Calculated properties

We ran RPBE on bismuth grain-boundary diffusion along the CSL Σ5 (310)[001] symmetric tilt boundary in face-centred cubic copper (remark: the same calculation in r2SCAN missed its lab check; may depend on the cell's width) and found that its E_m(Bi_i) along [001], interstitial or interstitialcy is 1.11 eV and its E_m(Bi_i) along [1-30], interstitial or interstitialcy is 1.28 eV.